DFT results

| Compound | Space group | Functional | Mass density [g/cm^3] | Energy relative to competing phases [meV/atom] | Cohesive energy per atom [eV atom⁻¹] |
|---|---|---|---|---|---|
| SrCoRuO5 | P2_1/c, no. 14 | r2SCAN | 5.58 | 60 | 5.10 |
| Co8Rh15VS32 | R-3m, no. 166 | r2SCAN | 5.41 | 4 | 4.54 |